The (110) surface of LaZnAl in C2/m (15.8 Å film) was studied in BLYP, where its DOS within ~0.2 eV of EF equals 0.646 states/eV per atom. Within GGA-PBEsol, the (10-10) surface of CaY2Ag6 in P6/mmm (14.0 Å film) is found to have a DOS within ~0.2 eV of EF of 0.733 states/eV per atom.